Calculated properties

PBEsol gives tetragonal AlH5K2 (P4/mmm) (remark: without LO-TO splitting) a highest Γ-point phonon frequency of 1504 cm⁻¹. r2SCAN predicts that FeRu3Ga12 (Amm2) (+2.4% biaxial strain in the (001) plane) has a V/N of 17.6 Å^3/atom. PET-OMat-S (machine-learned potential) gives cubic GaRhRuTa (F-43m) (on the lattice of ZrRuRhGa) (remark: without LO-TO splitting) a highest Γ-point phonon frequency of 162 cm⁻¹. PBEsol predicts that Ba3NP (P63/mmc) (remark: doubtful) has an orientationally averaged electronic relative permittivity εr,∞ of 10.69 and a mean long-wavelength refractive index of 3.270. HSE06+BSE predicts that trigonal CsI3K2 (P-3m1) has a 589 nm refractive index with excitonic contributions included of 1.928. HSE06 gives Rb4SnGe3Sb2Bi2 (Cm) a computed band gap of 0.28 eV. PET-MAD-S 1.6 (machine-learned potential) predicts that tetragonal AgIn3P2Te2 (P-4m2) has a C44 of 23.88 GPa, a ν_VRH of 0.333, a longitudinal wave velocity of the polycrystalline aggregate of 3.788 km/s, a transverse elastic wave velocity in the polycrystal of 1.895 km/s and a θD from the mean sound velocity of 204.7 K. PET-OMat-S (machine-learned potential) gives Y3AsTe2 (P-3m1) (+1.5% biaxial strain in the (0001) plane) a lowest optical phonon frequency at Γ (imaginary shown as negative) of 77.86 cm⁻¹. r2SCAN predicts that orthorhombic Cu2S3Sn (Imm2) (-1% biaxial strain in the (001) plane) has a lowest optical phonon frequency at Γ (imaginary shown as negative) of 65.23 cm⁻¹. WC gives Hg4SSe2Te (I-42m) (remark: doubtful: it includes the strain energy of another functional's geometry) a formation enthalpy of -0.19 eV/atom. PBEsol gives NaCl-type NTh a compression modulus of 193 GPa. In experiments on it, the bulk modulus is 175 GPa (298 K). DD-r²SCANH gives orthorhombic GeHf3O8 (Pmmm) a computed minimum direct band gap of 4.258 eV.